* tetragonal WO3 (P4/ncc), +1.5% uniaxial strain along [001], other dimensions held: HSE06 (remark: doubtful) reflectivity at 589 nm 20.52 %, Im(ñ) at 589 nm 0.001
* VScO3 (P63/mmc, No. 194): r²SCAN reflectivity at 589 nm 16.51 %, RI at 589 nm 2.368, Im(ñ) at 589 nm 0.040, RI at 193 nm 2.217, Im(ñ) at 193 nm 1.406
* Hf2ZrN2 (R3m, No. 160), at 2.5 GPa: GGA-PBEsol reflectivity at 589 nm 55.23 %, RI at 589 nm 2.687, Im(ñ) at 589 nm 3.227, RI at 193 nm 2.276, Im(ñ) at 193 nm 1.861
* Cr3Ni (Pm-3n, No. 223), +0.5% biaxial strain in the (001) plane: r²SCAN reflectivity at 589 nm 71.21 %, RI at 589 nm 3.473, Im(ñ) at 589 nm 5.315, RI at 193 nm 0.836, Im(ñ) at 193 nm 2.401
* In4Bi (P-3m1, No. 164): r²SCAN reflectivity at 589 nm 85.49 %, RI at 589 nm 1.672, Im(ñ) at 589 nm 6.241, RI at 193 nm 0.161, Im(ñ) at 193 nm 1.909
* Cr2GaC MAX phase (P63/mmc), -3% biaxial strain in the (0001) plane: r²SCAN reflectivity at 589 nm 43.24 %, RI at 589 nm 4.115, Im(ñ) at 589 nm 1.684, RI at 193 nm 2.196, Im(ñ) at 193 nm 3.241
* MgSnS2 (P4/nmm, No. 129): SOGGA reflectivity at 589 nm 33.96 %, RI at 589 nm 3.447, RI at 193 nm 1.871, Im(ñ) at 193 nm 2.183
* MoZrTi2O8 (P422): GGA-PBEsol reflectivity at 589 nm 21.30 %, RI at 589 nm 2.697, Im(ñ) at 589 nm 0.200, RI at 193 nm 2.453, Im(ñ) at 193 nm 2.124